First-principles data

Task: estimate the r2SCAN meta-GGA result for Ca7Pt2Au2 in Imm2, orthorhombic.
Answer: DOS at the Fermi level 0.42 per eV per atom

Q: What does r2SCAN meta-GGA give for Pd6Ag5Ga in Immm, orthorhombic?
A: The DOS at the Fermi level is 0.24 per eV per atom.

Q: What does r2SCAN meta-GGA give for Pd8AlTe2 in C2/m?
A: The DOS at the Fermi level is 0.36 per eV per atom.

Task: estimate the r2SCAN meta-GGA result for Ni2Ta9Se6 in P-62m, hexagonal.
Answer: DOS at the Fermi level 0.38 per eV per atom

Task: estimate the r2SCAN meta-GGA result for RhPd2Bi in P4/mmm.
Answer: DOS at the Fermi level 0.34 per eV per atom

Q: What does r2SCAN meta-GGA give for MnRh2As in Immm, orthorhombic?
A: The DOS at the Fermi level is 0.33 per eV per atom.

Task: estimate the r2SCAN meta-GGA result for Ag5Au in Cmmm.
Answer: DOS at the Fermi level 0.24 per eV per atom

Q: What does r2SCAN meta-GGA give for Sr12Ag6Al in Im-3, cubic?
A: The DOS at the Fermi level is 0.76 per eV per atom.

Task: estimate the r²SCAN+rVV10 result for Ba2LaTe3 in P-3m1, trigonal.
Answer: DOS at the Fermi level 0.35 per eV per atom

Q: What does r2SCAN meta-GGA give for RhPdZnGa in F-43m, cubic?
A: The DOS at the Fermi level is 0.46 per eV per atom.

Q: What does r2SCAN meta-GGA give for Au5In6 in C2/m, monoclinic?
A: The DOS at the Fermi level is 0.39 per eV per atom.

Q: What does r2SCAN meta-GGA give for Ba4BiSn3O12 in Im-3m, cubic?
A: The DOS at the Fermi level is 0.14 per eV per atom.

Task: estimate the r2SCAN meta-GGA result for PdAgGa4 in Fddd, orthorhombic.
Answer: DOS at the Fermi level 0.33 per eV per atom

Q: What does r2SCAN meta-GGA give for EuRuB4 in Pbam, orthorhombic?
A: The DOS at the Fermi level is 0.43 per eV per atom.

Task: estimate the r2SCAN meta-GGA result for Nb4W3Rh in Pmmm, orthorhombic.
Answer: DOS at the Fermi level 0.63 per eV per atom

Task: estimate the r2SCAN meta-GGA result for YNi2Sb in P63/mmc.
Answer: DOS at the Fermi level 0.47 per eV per atom

Q: What does r2SCAN meta-GGA give for Sc2NiPt9 in P4/mmm?
A: The DOS at the Fermi level is 0.85 per eV per atom.

Task: estimate the r²SCAN+rVV10 result for AgBi in P21/m, monoclinic.
Answer: DOS at the Fermi level 0.43 per eV per atom

Q: What does r2SCAN meta-GGA give for Na2Tl in C2221?
A: The DOS at the Fermi level is 0.14 per eV per atom.

Q: What does r2SCAN meta-GGA give for Pt3AuBe2 in P4/mmm, tetragonal?
A: The DOS at the Fermi level is 0.25 per eV per atom.

Task: estimate the r²SCAN+rVV10 result for HgSn2Bi2 in P4/mbm.
Answer: DOS at the Fermi level 0.44 per eV per atom

Q: What does r2SCAN meta-GGA give for Hf3C2N in P-3m1, trigonal?
A: The DOS at the Fermi level is 0.15 per eV per atom.

Task: estimate the r2SCAN meta-GGA result for Ti6Co5 in Cmmm, orthorhombic.
Answer: DOS at the Fermi level 0.70 per eV per atom

Task: estimate the r2SCAN meta-GGA result for Y2RuAlC in P4/mmm, tetragonal.
Answer: DOS at the Fermi level 0.45 per eV per atom